At the HSE06 level, B on Hf's site in monoclinic HfO2 (P21/c) (charge +1, spin 1, about C1 symmetry, nucleus: O with 3 Hf at 2.21 to 2.28 Å and 2 O at 2.51 to 2.53 Å, with the most spin) (remark: a lower, rearranged state exists) shows a site-projected net spin of p character (PAW sphere) of 0.676 electrons.